Crystal; System; Functional; Remark; Result
reaction Ru(C6H6)(chd)* → Ru(cyclo[CH2CHCHCHCHCH])(C6H6)* + H* on Ru(0001) precovered with 7.5 CO per nm²; 1.59 nm² cell, chd: 1,3-cyclohexadiene; rev-vdW-DF2; "this method missed its lab check on clean surfaces' barriers; any barrier to entering the layer is left out"; transition-state energy referenced to the vapor-phase reactant -1.02 eV
reaction Cu(hfac)2* → Cu(CF3C(O)CC(CF3)O)(hfac)* + H* on Al-terminated θ-CuAl2(001) precovered with 2.7 C2H5 per nm²; 1.83 nm² cell, hfac: hexafluoroacetylacetonate; optB88-vdW//rev-vdW-DF2; "the same calculation in rev-vdW-DF2 missed its lab check on clean surfaces' barriers; the surface itself rearranges; a lower path, on which other bonds change too, may exist; further bonds break past the saddle"; transition-state energy referenced to the vapor-phase reactant -3.50 eV
dissociation of adsorbed (CH3)3CNH2 into adsorbed CH3C(CH2)(CH3)NH2 and H on Rh(111) with 1.9 preadsorbed Cp ligands per nm²; A = 1.57 nm²; r²SCAN+rVV10//rev-vdW-DF2; "the same calculation in rev-vdW-DF2 missed its lab check on clean surfaces' barriers; any barrier to entering the layer is left out; the slab's lower magnetic state isn't used"; transition-state energy referenced to the vapor-phase reactant -0.70 eV
elementary step SiH3Cl* → SiH3* + Cl* on TaSi2(10-12) (Si termination) with CH3 pre-adsorbed at 7.9 per nm²; A = 1.53 nm²; rev-vdW-DF2; "this method missed its lab check on clean surfaces' barriers; the layer has a lower arrangement that the search missed; the barrier may be far too high, as the path may not begin at the reactant's lowest pose; the saddle has no imaginary mode on a rigid slab; the surface itself rearranges; further bonds break past the saddle"; "transition-state energy referenced to the vapor-phase reactant 0.53 eV; coverage-induced shift of the transition-state energy from its clean-surface value, both relative to the gas phase 1.24 eV"
elementary step SiHCl3* → SiHCl2* + Cl* on CoSi(100) (Co/Si termination) precovered with 1.9 cyclopentadienyl (Cp) per nm²; A = 1.56 nm²; RPBE//rev-vdW-DF2; "any barrier to entering the layer is left out; DFT didn't follow the whole path"; transition-state energy referenced to the vapor-phase reactant 0.78 eV
bond scission in Ir(CH2CHCH2)(CO)3* to give Ir(CH2CHCH2)(CO)2* and CO* on Ir(111) with a pre-existing NH adlayer of density 5.6 nm⁻²; A = 1.61 nm²; RPBE//rev-vdW-DF2; "the layer has a lower arrangement that the search missed; the layer rearranges into a higher form than its reference, and a lower one may exist; the search may have missed a lower arrangement of the layer"; transition-state energy referenced to the vapor-phase reactant -0.40 eV
reaction Ni(CH2CHCH2)(Cp)* → Ni(CH2CCH2)(Cp)* + H* on Si-terminated NiSi2(111) precovered with 5.2 I per nm²; A = 1.15 nm²; RPBE//rev-vdW-DF2; any barrier to entering the layer is left out; transition-state energy referenced to the vapor-phase reactant 1.80 eV
MoBr4* → MoBr3* + Br* on Mo(110) already carrying 10.7 × 10¹⁴ O adatoms/cm²; A = 1.12 nm²; optB88-vdW//rev-vdW-DF2; "the same calculation in rev-vdW-DF2 missed its lab check on clean surfaces' barriers; the layer has a lower arrangement that the search missed; the layer rearranges into a higher form than its reference, and a lower one may exist"; transition-state energy referenced to the vapor-phase reactant -2.87 eV
the reaction Al(N(CH3)2)3* → Al(N(CH3)2)2* + N(CH3)2* on Al/Sc-terminated Al3Sc(111) precovered with 3.4 N(CH3)2 per nm²; 2.03 nm² cell; r²SCAN+rVV10//rev-vdW-DF2; "the same calculation in rev-vdW-DF2 missed its lab check on clean surfaces' barriers; the layer rearranges into a higher form than its reference, and a lower one may exist; any barrier to entering the layer is left out"; transition-state energy referenced to the vapor-phase reactant -0.02 eV
reaction Ni(tmeda)Cl2* → Ni(tmeda)Cl* + Cl* on Ni/Si-terminated NiSi(111) precovered with 5.2 Cl per nm²; 1.54 nm² cell, tmeda: tetramethylethylenediamine; rev-vdW-DF2; "this method missed its lab check on clean surfaces' barriers; the layer rearranges into a higher form than its reference, and a lower one may exist; the search may have missed a lower arrangement of the layer; any barrier to entering the layer is left out"; transition-state energy referenced to the vapor-phase reactant -1.14 eV
surface reaction SiCl4_ad → SiCl3_ad + Cl_ad on Si-terminated MoSi2(112) (tetragonal phase) in the presence of 5.6 coadsorbed I per nm²; A = 1.24 nm²; rev-vdW-DF2; "this method missed its lab check on clean surfaces' barriers; the barrier may be too high, as the path starts above the reactants' lowest state; the surface itself rearranges; the layer rearranges into a higher form than its reference, and a lower one may exist; the search may have missed a lower arrangement of the layer"; transition-state energy referenced to the vapor-phase reactant 1.83 eV
RuCl2(CO)3* dissociation into RuCl(CO)3* and Cl* on Al-terminated RuAl(100) with 13.0 preadsorbed H atoms per nm²; A = 1.07 nm²; RPBE//rev-vdW-DF2; "the layer rearranges into a higher form than its reference, and a lower one may exist; any barrier to entering the layer is left out"; transition-state energy referenced to the vapor-phase reactant -2.78 eV
Al(CH3)2Cl* dissociation into Al(CH3)2* and Cl* on Al-terminated Al3Ti(110) with 6.4 preadsorbed I atoms per nm²; A = 1.4 nm²; RPBE//rev-vdW-DF2; "the layer has a lower arrangement that the search missed; the saddle has no imaginary mode on a rigid slab; the surface itself rearranges; counts from the reactant's rearranged layer; the top may be too high, as its layer is in a higher form than the reactant's"; transition-state energy referenced to the vapor-phase reactant 1.51 eV
reaction Ti(N(CH3)2)2Cl2* → Ti(N(CH3)2)Cl2* + N(CH3)2* on Al-terminated γ-TiAl(110) precovered with 5.8 C2H5 per nm²; A = 1.37 nm²; RPBE//rev-vdW-DF2; "the surface itself rearranges; may include the slab's own magnetism; the layer rearranges into a higher form than its reference, and a lower one may exist; may include a further rebuilding of the surface; only an estimate, as no saddle converged"; transition-state energy referenced to the vapor-phase reactant 4.82 eV
elementary step RuO4(ads) → RuO3(ads) + O(ads) on CsCl-structured RuSi(110) terminated by both Ru and Si, at Ru precoverage of 16.5 nm⁻²; A = 0.97 nm²; rev-vdW-DF2; "this method missed its lab check on clean surfaces' barriers; the surface itself rearranges; the program warned about an electronic state"; "transition-state energy referenced to the vapor-phase reactant -6.70 eV; coverage-induced shift of the transition-state energy from its clean-surface value, both relative to the gas phase -2.84 eV"
the reaction SiH4* → SiH3* + H* on Si-terminated CoSi2(111) precovered with 2.7 Me-amd per nm²; 1.49 nm² cell, Me-amd: N,N'-dimethylacetamidinate; optB88-vdW//rev-vdW-DF2; "the same calculation in rev-vdW-DF2 missed its lab check on clean surfaces' barriers; the layer has a lower arrangement that the search missed; counts from the reactant's rearranged layer"; transition-state energy referenced to the vapor-phase reactant 0.47 eV